Simulation summary

r2SCAN meta-GGA gives Ni8SbAs2 in C2/m an EFG Vzz (Sb) of 13.6 ×10²¹ V/m², a Sb-site field-gradient asymmetry parameter of 0.40, a magnitude of the Sb quadrupole coupling constant of 179 MHz, a highest pure quadrupole resonance frequency of antimony of 52.1 MHz, an EFG Vzz (As) of -9.90 ×10²¹ V/m² and an As-site field-gradient asymmetry parameter of 0.60.
r2SCAN meta-GGA predicts that Pd2Zn3Al intermetallic in C2/c has an ωp of 6.17 eV, a r.m.s. Fermi speed of 9.48 ×10⁵ m/s, a ρ0 × λ of 12.7 ×10⁻¹⁶ Ω m², a ħω_p,min of 4.90 eV, a highest plasma frequency ωp in any direction of 6.74 eV and a resistivity × MFP along the best axis of 10.9 ×10⁻¹⁶ Ω m².
r2SCAN+rVV10 gives rubidium mercury palladium bromide (Rb2Hg2PdBr8) in C2/m a b-axis electron effective mass of 0.69 mₑ and a me* at 6° from the (100) plane normal of 3.2 mₑ.
r2SCAN meta-GGA predicts that LaPt3Au2 intermetallic in P6/mmm has an absorption cross section per particle volume (C_abs/V) for a small sphere immersed in water, 400 to 700 nm of 17 μm²/μm³ and an absorption cross section per particle volume (C_abs/V) for a small sphere immersed in water, 700 to 1350 nm of 4.3 μm²/μm³.